Simulation summary

compound & case & method & closest bonding distance of adsorbate H to surface Hf [Å] & largest change in Si-H bond length on adsorption [Å] & largest change in Si-N bond length on adsorption [Å] \\
\hline
SiH2(NEt2)2 adsorbed on hydroxylated monoclinic HfO2(-111), with 2.3 terminal OH, 2.3 bridging OH and 2.3 H2O per nm² & coverage 0.57 per nm², intact & r2SCAN+rVV10 & 2.23 & 0.014 & -0.012 \\